MACE-MPA-0 (machine-learned potential) run on Pd2PtV3 (space group P4/mmm, #123) finished: elastic constant C44 = 112.1 GPa, Poisson's ratio (Hill average) = 0.300, longitudinal speed of sound in a polycrystal = 5.384 km/s, transverse speed of sound in a polycrystal = 2.876 km/s, elastic Debye temperature = 394.7 K
PET-OMat-S (machine-learned potential) run on CrTe6Ti3 (space group R-3, #148) finished: elastic constant C44 = 46.12 GPa, Poisson's ratio (Hill average) = 0.131, longitudinal speed of sound in a polycrystal = 3.542 km/s, transverse speed of sound in a polycrystal = 2.309 km/s, elastic Debye temperature = 258.3 K
PET-OMAD-S (machine-learned potential) run on Se5Sn6Te (space group P-3m1, #164) finished: elastic constant C44 = 43.34 GPa, Poisson's ratio (Hill average) = 0.302, longitudinal speed of sound in a polycrystal = 3.589 km/s, transverse speed of sound in a polycrystal = 1.911 km/s, elastic Debye temperature = 211.8 K
PET-OMat-S (machine-learned potential) run on Li2Lu2Pd2SiSn (space group R3m, #160) finished: elastic constant C44 = 33.78 GPa, Poisson's ratio (Hill average) = 0.303, longitudinal speed of sound in a polycrystal = 4.145 km/s, transverse speed of sound in a polycrystal = 2.205 km/s, elastic Debye temperature = 283.7 K
DFT-r2SCAN run on La2CoAuC (space group P4/mmm) finished: elastic constant C44 = 22.54 GPa, Poisson's ratio (Hill average) = 0.322, longitudinal speed of sound in a polycrystal = 4.229 km/s, transverse speed of sound in a polycrystal = 2.167 km/s, elastic Debye temperature = 262.1 K
DFT-r2SCAN run on HI2K (space group R-3m, #166) finished: elastic constant C44 = 0.55 GPa
SevenNet-l3i5 (machine-learned potential) run on Ba4HgPb2 (space group R-3m, #166) finished: elastic constant C44 = 8.87 GPa, Poisson's ratio (Hill average) = 0.315, longitudinal speed of sound in a polycrystal = 2.355 km/s, transverse speed of sound in a polycrystal = 1.224 km/s, elastic Debye temperature = 115.0 K
DFT-PBEsol run on BaIO6Rh (space group P312, #149) finished: elastic constant C44 = 36.44 GPa, Poisson's ratio (Hill average) = 0.323, longitudinal speed of sound in a polycrystal = 5.168 km/s, transverse speed of sound in a polycrystal = 2.643 km/s, elastic Debye temperature = 353.3 K